DFT results

r2SCAN+rVV10 predicts that (001)-oriented polar orthorhombic Hf0.5Zr0.5O2 (space group Pca2_1) between short-circuited (110)-oriented molybdenum electrodes (8 cation planes thick, ordered alloy, bcc Mo strained to fit the film, single domain, polarization counted from cubic fluorite, with Si in place of all the outermost cations at its top interface, polarized away from the top interface, at the interface that the polarization points toward) (remark: not checked against measurements; the film reconstructed here) has a N_contacts/A for Zr(film)–Mo(electrode) of 13.9 per nm², a shortest Zr(film)–Mo(electrode) distance of 2.79 angstrom and an average Zr(film)–Mo(electrode) contact distance of 3.18 angstrom.